Compound  Case  Functional  Remark  ΔE_B(In 3d) with respect to the pristine-film In average [eV]
InGaZnO₄ with an amorphous structure  In atom (with a share of the trapped electrons; neighbours O at 2.06, 2.22, 2.23, 2.29 and 2.53 Å; nearest metal In at 2.82 Å; 2.01 Å from the defect) at an O vacancy (charge 0; the missing O was bonded to 3 In and 1 Ga; nearest metals In at 1.9 Å, In at 2.0 Å, In at 2.5 Å, Ga at 2.5 Å and Ga at 2.9 Å)  r²SCAN ΔSCF  not checked against measurements; a learned potential made the glass  -0.07